Compound & Symmetry & Theory & Result \\
\hline
AuUSb2 & P4/nmm & r2SCAN & maximum ρλ over the transport axes 68.5 ×10⁻¹⁶ Ω m²; transport spin polarisation -65 % \\
CoNa3F7 & Cm & r2SCAN+U & Co local moment 0.84 μ_B \\
La5Np2S12 & C2/m & r2SCAN+rVV10 & formation energy -2.18 eV/atom \\
ZnPd6Sr2B & R-3m & r2SCAN & D(EF) 0.28 per eV per atom \\
NbTiBiO6 & P-31c & r2SCAN & pressure coefficient of the band gap dE_g/dP -27.3 meV/GPa; computed band-gap deformation potential dE_g/d ln V 3.98 eV; computed change in the smallest direct energy gap per unit volumetric strain 3.57 eV; bulk modulus under hydrostatic loading 146 GPa \\
YFeGe & I4/mmm & r2SCAN & unscreened plasma frequency 2.88 eV; root-mean-square Fermi velocity 3.31 ×10⁵ m/s; figure of merit ρ0λ 22.2 ×10⁻¹⁶ Ω m²; minimum plasma frequency 2.47 eV; maximum plasma frequency 3.06 eV; best-axis ρλ 19.7 ×10⁻¹⁶ Ω m² \\
PuLiO2 & P21/c & r2SCAN & average electron effective mass 2.80 m_e \\
SnGa2Sb & I-42d & r2SCAN+rVV10 & mean atomic volume 28.6 Å3/atom \\
Sc2TiIr3 & Cmmm & r2SCAN & Sc 3d partial density of states at the Fermi level per eV per Sc atom 0.30; Ti 3d partial density of states at the Fermi level per eV per Ti atom 0.65; Ir 5d partial density of states at the Fermi level per eV per Ir atom 0.54 \\
NiPt2O6As & C2/c & r2SCAN+U & single-crystal elastic constant C44 76.7 GPa; single-crystal elastic constant C55 88.7 GPa; single-crystal elastic constant C66 64.8 GPa; single-crystal elastic constant C15 76.0 GPa; single-crystal elastic constant C25 -27.7 GPa; single-crystal elastic constant C35 -17.3 GPa \\
Hg3Rb2Te2 & C2/m & HSE06 & computed direct gap Eg^dir 0.65 eV; computed SOC-corrected band gap 0.45 eV; computed direct band gap with SOC 0.45 eV \\
rhodium diselenide & Pnnm & r2SCAN & color coordinate L* 72; CIE a* 0.00; colour coordinate b* -4; chroma (C*ab) 4 \\